Simulation summary

r2SCAN predicts that orthorhombic ScPdZn2 (Cmcm) has a nearest-neighbour spacing d(Zn–Zn) of 2.53 Å, a shortest Pd–Zn bond length of 2.55 Å and a shortest Sc–Pd bond length of 2.67 Å.